formula & case & method & remark & isotropic ¹¹⁵In hyperfine coupling [MHz] & principal ¹¹⁵In hyperfine value (smallest in size) [MHz] & principal ¹¹⁵In hyperfine value (middle in size) [MHz] & principal ¹¹⁵In hyperfine value (largest in size) [MHz] \\
\hline
InGaZnO$_{4}$ (amorphous) & In atom (neighbours O at 2.10, 2.14, 2.15, 2.19 and 2.28 Å; nearest metal Zn at 2.96 Å; 5.27 Å from the defect) at an O vacancy holding one H (charge 0; as H on metal; the missing O was bonded to 3 In and 1 Zn; nearest metals Zn at 1.8 Å, In at 2.2 Å, In at 2.4 Å, In at 2.6 Å and Zn at 3.0 Å) & r²SCAN & not checked against measurements; a learned potential made the glass; it may ionize in a larger cell; this method's Ga and In couplings were 30 to 70% too small in two measured radicals; the isotropic part lacks core polarization; this form is never the stable one in HSE06 & 101 & 100 & 100 & 103 \\